With MGGAC, we obtain for the (110) surface of FeB-type TiSi (Pnma) (9.5 Å film) a density of states within about 0.2 eV of the Fermi level of 0.483 states/eV per atom.

With BEEF-vdW, we obtain for the (10-10) facet of intermetallic Hf2RuAl3 (P63/mmc) (4.5 Å thick film) a density of states within about 0.2 eV of the Fermi level of 1.098 states/eV per atom.

Calculations on TiNbGe (P-62m) with HSE06 yield a density of states within about 0.2 eV of the Fermi level of 0.413 states/eV per atom.

With PBEsol, we obtain for the (100) facet of titanium platinum silicide TiPtSi2 (Pmn21) (4.0 Å thick film) a density of states within about 0.2 eV of the Fermi level of 0.554 states/eV per atom.

With mBEEF, we obtain for the (10-10) facet of potassium silver nickel bromide K2AgNiBr6 (R-3) (6.3 Å thick film) a density of states within about 0.2 eV of the Fermi level of 0.321 states/eV per atom, a spin polarisation near the Fermi level of 30.14 % and a largest spin moment on one atom of 1.555 μB.

Calculations on the (100) facet of Y3PSb2 (I4/mmm) (6.3 Å thick film) with HLE17 yield a density of states within about 0.2 eV of the Fermi level of 0.437 states/eV per atom.

With HSE06, we obtain for the (001) facet of intermetallic Pt8In (I4/mmm) (3.9 Å thick film) a density of states within about 0.2 eV of the Fermi level of 0.780 states/eV per atom.

With rVV10, we obtain for an atomically thin sheet of tungsten molybdenum rhenium sulfide WMo3ReS10 (Cm) (1 ML) a density of states within about 0.2 eV of the Fermi level of 0.398 states/eV per atom.

With r²SCAN+rVV10, we obtain for the (001) surface of TaNiGe (Pnma) (3.6 Å film) a density of states within about 0.2 eV of the Fermi level of 0.754 states/eV per atom.

Calculations on the (101) facet of titanium molybdenum nitride Ti4MoN4 (I4/m) (10.7 Å thick film) with r2SCAN yield a density of states within about 0.2 eV of the Fermi level of 0.526 states/eV per atom.

With r²SCAN+D3(BJ)-ATM, we obtain for the (10-11) facet of intermetallic Cu7In6 (R-3m) (8.9 Å thick film) a density of states within about 0.2 eV of the Fermi level of 0.287 states/eV per atom.

With LDA, we obtain for the (10-10) surface of TiCu2Al (P63/mmc) (3.5 Å film) a density of states within about 0.2 eV of the Fermi level of 1.177 states/eV per atom.

With r2SCAN, we obtain for the (10-10) surface of Ni6Zn2Ge (P-62m) (5.9 Å film) a density of states within about 0.2 eV of the Fermi level of 0.906 states/eV per atom.

Calculations on the (010) facet of hafnium selenide Hf3Se4 (C2/m) (8.9 Å thick film) with SCAN+rVV10 yield a density of states within about 0.2 eV of the Fermi level of 0.528 states/eV per atom.

With PBEsol, we obtain for the (110) surface of MgYNiCu (F-43m) (6.9 Å film) a density of states within about 0.2 eV of the Fermi level of 0.686 states/eV per atom.

Calculations on Ta2BSe2 (R-3m) with LDA (VWN) yield a density of states within about 0.2 eV of the Fermi level of 0.353 states/eV per atom.

Calculations on the (100) facet of yttrium scandium zirconium antimonide YSc2ZrSb2 (I4mm) (4.2 Å thick film) with r²SCAN+SOC yield a density of states within about 0.2 eV of the Fermi level of 1.659 states/eV per atom.

With HSE06, we obtain for the (110) facet of intermetallic V3Al (P4/mmm) (6.5 Å thick film) a density of states within about 0.2 eV of the Fermi level of 0.716 states/eV per atom.

Calculations on the (100) surface of ZrPd3 (I4/mmm) (7.9 Å film) with LDA yield a density of states within about 0.2 eV of the Fermi level of 0.478 states/eV per atom.

Calculations on the (101) facet of intermetallic Pd2Au2Al (I4/mmm) (8.6 Å thick film) with r2SCAN yield a density of states within about 0.2 eV of the Fermi level of 0.324 states/eV per atom.

Calculations on the (100) surface of Ti2Ni2CuAl5 (P4/mbm) (8.7 Å film) with r2SCAN yield a density of states within about 0.2 eV of the Fermi level of 0.619 states/eV per atom.

Calculations on the (11-20) facet of cobalt antimonide Co2Sb3 (R-3c) (9.6 Å thick film) with HSE06 yield a density of states within about 0.2 eV of the Fermi level of 0.355 states/eV per atom.

With HSE06, we obtain for the (100) facet of niobium silicide Nb3Si2 (P4/mbm) (16.8 Å thick film) a density of states within about 0.2 eV of the Fermi level of 0.454 states/eV per atom.

With LDA, we obtain for intermetallic Fe2Ir3Zn (P4/mmm) a density of states within about 0.2 eV of the Fermi level of 0.946 states/eV per atom, a spin polarisation near the Fermi level of 2.46 % and a largest spin moment on one atom of 1.642 μB.